Q: What does HSE06, on the structure from r2SCAN, of the electrons alone, at long wavelengths give for Fe2BiGdO6 [Pmc2_1, #26]?
A: The birefringence in HSE06 is 0.046 and the refractive index in HSE06 is 2.434.

Q: What does HSE06, on the structure from r2SCAN, of the electrons alone, at long wavelengths give for V2O9Se2 [P2_1/c, #14]?
A: The birefringence in HSE06 is 0.422 and the refractive index in HSE06 is 2.035.

Q: What does HSE06, on the structure from r2SCAN+rVV10, of the electrons alone, at long wavelengths give for HfTaONSe2 [P21]?
A: The birefringence in HSE06 is 0.173 and the refractive index in HSE06 is 3.053.

Task: estimate the HSE06, on the structure from r2SCAN+D4, of the electrons alone, at long wavelengths result for SiTe [Cmc2_1, #36].
Answer: birefringence in HSE06 0.500 and refractive index in HSE06 3.073

Q: What does HSE06, on the structure from r2SCAN+rVV10, of the electrons alone, at long wavelengths give for alpha-GeSe [Pnma, #62]?
A: The birefringence in HSE06 is 0.215 and the refractive index in HSE06 is 3.506.
Measurements on GeSe (Pnma) find a refractive index of 4.25 (at 589 nm).

Task: estimate the HSE06, on the structure from r2SCAN, of the electrons alone, at long wavelengths result for NaGa2(N3)N2 [Cmc21].
Answer: birefringence in HSE06 0.141 and refractive index in HSE06 1.909

Q: What does HSE06, on the structure from r2SCAN, of the electrons alone, at long wavelengths give for Nb2AlGdO6 [C2/m, #12]?
A: The birefringence in HSE06 is 0.785 and the refractive index in HSE06 is 2.519.

Task: estimate the HSE06, on the structure from r2SCAN+rVV10, of the electrons alone, at long wavelengths result for PbS2 [Pa-3, #205].
Answer: birefringence in HSE06 0.000 and refractive index in HSE06 2.814

Task: estimate the HSE06, on the structure from r2SCAN, of the electrons alone, at long wavelengths result for KAsP2O7 [C2/c].
Answer: birefringence in HSE06 0.118 and refractive index in HSE06 1.610

Q: What does HSE06, on the structure from r2SCAN+D4, of the electrons alone, at long wavelengths give for ZrSe2 [R-3m, #166]?
A: The birefringence in HSE06 is 1.043 and the refractive index in HSE06 is 2.966.

Q: What does HSE06, on the structure from r2SCAN+rVV10, of the electrons alone, at long wavelengths give for SnSi [F-43m]?
A: The birefringence in HSE06 is 0.000 and the refractive index in HSE06 is 3.695.

Q: What does HSE06, on the structure from r2SCAN, of the electrons alone, at long wavelengths give for K3TaNb2B6O18 [Pc]?
A: The birefringence in HSE06 is 0.018 and the refractive index in HSE06 is 1.737.

Q: What does HSE06, on the structure from r2SCAN, of the electrons alone, at long wavelengths give for BeCdZn2P4 [Pc]?
A: The birefringence in HSE06 is 0.443 and the refractive index in HSE06 is 3.485.

Q: What does HSE06, on the structure from r2SCAN, of the electrons alone, at long wavelengths give for Gd2SrO4 [Pnma, #62]?
A: The birefringence in HSE06 is 0.054 and the refractive index in HSE06 is 1.964.

Q: What does HSE06, on the structure from r2SCAN, of the electrons alone, at long wavelengths give for Ta2YO5N [P2_1, #4]?
A: The birefringence in HSE06 is 0.023 and the refractive index in HSE06 is 2.228.

Task: estimate the HSE06, on the structure from r2SCAN+rVV10, of the electrons alone, at long wavelengths result for ErRb2Cl5 [Pnma, #62].
Answer: birefringence in HSE06 0.013 and refractive index in HSE06 1.618

Q: What does HSE06, on the structure from r2SCAN+rVV10, of the electrons alone, at long wavelengths give for RuTiTe [F-43m, #216]?
A: The birefringence in HSE06 is 0.000 and the refractive index in HSE06 is 3.927.

Q: What does HSE06, on the structure from r2SCAN+rVV10, of the electrons alone, at long wavelengths give for SnS2 [Fd-3m, #227]?
A: The birefringence in HSE06 is 0.000 and the refractive index in HSE06 is 2.505.
As measured, SnS2 (CdI2 type, P-3m1) has a size of the birefringence of 0.69 (single crystal, at 690 nm). As measured, SnS2 (P-3m1) has a refractive index of 2.85 (at 589 nm, middle principal value).

Task: estimate the HSE06, on the structure from r2SCAN+rVV10, of the electrons alone, at long wavelengths result for Bi2Ti2O7 [P41212].
Answer: birefringence in HSE06 0.026 and refractive index in HSE06 2.462

Q: What does HSE06, on the structure from r2SCAN+rVV10, of the electrons alone, at long wavelengths give for NbHfONS2 [P2_1, #4]?
A: The birefringence in HSE06 is 0.242 and the refractive index in HSE06 is 2.944.

Q: What does HSE06, on the structure from r2SCAN+rVV10, of the electrons alone, at long wavelengths give for SnIn3Pt3PdTi4Li3 [R3m, #160]?
A: The birefringence in HSE06 is 0.012 and the refractive index in HSE06 is 4.352.

Q: What does HSE06, on the structure from r2SCAN, of the electrons alone, at long wavelengths give for ZnBaCl2F2 [Cmc2_1, #36]?
A: The birefringence in HSE06 is 0.056 and the refractive index in HSE06 is 1.682.

Task: estimate the HSE06, on the structure from r2SCAN, of the electrons alone, at long wavelengths result for CaO2 [C2/c, #15].
Answer: birefringence in HSE06 0.165 and refractive index in HSE06 1.739
As measured, CaO2 (tetragonal, I4/mmm) has a refractive index of 1.895 (at 589 nm).

Q: What does HSE06, on the structure from r2SCAN+rVV10, of the electrons alone, at long wavelengths give for PbHfS3 [Pnma]?
A: The birefringence in HSE06 is 0.012 and the refractive index in HSE06 is 3.053.

Task: estimate the HSE06, on the structure from r2SCAN, of the electrons alone, at long wavelengths result for KGa2N5 [Cmc2_1, #36].
Answer: birefringence in HSE06 0.065 and refractive index in HSE06 1.908

Q: What does HSE06, on the structure from r2SCAN, of the electrons alone, at long wavelengths give for PoO2 [Pbca, #61]?
A: The birefringence in HSE06 is 0.170 and the refractive index in HSE06 is 2.425.

Task: estimate the HSE06, on the structure from r2SCAN+rVV10, of the electrons alone, at long wavelengths result for TeSeO4 [Cc, #9].
Answer: birefringence in HSE06 0.364 and refractive index in HSE06 2.056

Q: What does HSE06, on the structure from r2SCAN+rVV10, of the electrons alone, at long wavelengths give for NaGaC2N4 [Pnma, #62]?
A: The birefringence in HSE06 is 0.434 and the refractive index in HSE06 is 1.734.

Task: estimate the HSE06, on the structure from r2SCAN+D4, of the electrons alone, at long wavelengths result for SiI2 [R-3m].
Answer: birefringence in HSE06 0.727 and refractive index in HSE06 2.716